Calculated properties

compound	method	remark	result
protonolysis reaction TiBr4 + CH3CH(CH3)OH → Ti(CH3CH(CH3)O)Br3 + HBr in the gas phase	ωB97M-V//ωB97X-D3(BJ)	this method missed its lab check on activation energies	enthalpy of activation at 298 K (singlet pathway, from separated reactants) 10.8 kJ mol⁻¹
gas-phase reaction TaH5 + H2O → TaH4(OH) + H2	r²SCAN-D4//PBE0-D3(BJ)	not checked against measurements; the reactants first form a complex; the barrier from the reactants' complex may be much higher	HTS − ΣH(separated reactants) at 298 K, one step -62.5 kJ mol⁻¹
gas-phase reaction SiMe4 + H2O → SiMe3(OH) + CH4	ωB97M-V//PBE0-D3(BJ)	not checked against measurements; the barrier from the reactants' complex may be much higher	HTS − ΣH(separated reactants) at 298 K, one step 196.9 kJ mol⁻¹; one-step Gibbs activation energy at 298 K and 1 bar with respect to the free reactants 238 kJ mol⁻¹; one-step Gibbs activation energy at 500 K and 1 bar with respect to the free reactants 266 kJ mol⁻¹; one-step Gibbs activation energy at 700 K and 1 bar with respect to the free reactants 295 kJ mol⁻¹
gas-phase reaction Sn(NEtMe)4 + HF → SnF(NEtMe)3 + HNEtMe	r²SCAN-D4//PBE0-D3(BJ)	not checked against measurements; the reactants first form a complex; the barrier from the reactants' complex may be much higher	HTS − ΣH(separated reactants) at 298 K, one step -69.5 kJ mol⁻¹